With PBEsol, we obtain for the (100) surface of In4AlAs2Sb3 in Imm2 (6.6 Å film) a theoretical VBM–CBM gap of 0.00 eV.